Computed values

crystal & symmetry & case & functional & result & measured \\
\hline
cubic ZrSrO₃ & Pm3̄m & - & LDA (VWN) & calculated smallest direct gap 3.513 eV & - \\
monoclinic Ni₂Mo₂W & C2/m & uniaxial strain ε = +2% along [100] & PET-OMat-S (machine-learned potential) & volume 14.0 Å³/atom & - \\
zinc blende CdS & F4̄3m & pressurized to 1 GPa & GGA-PBE & hole mass (harmonic mean over directions) 0.296 m_e & CdS (P63mc) at ambient pressure: hole mass 0.8 m_e (300 K) \\
ScInN2 & P4/mmm & at 6 GPa & SevenNet-0 (machine-learned potential) & shear modulus (Hill average) 96.94 GPa; Young's modulus (Hill average) 251.5 GPa; elastic constant C11 341.7 GPa; elastic constant C12 120.8 GPa; elastic constant C13 149.3 GPa; elastic constant C33 336.9 GPa & - \\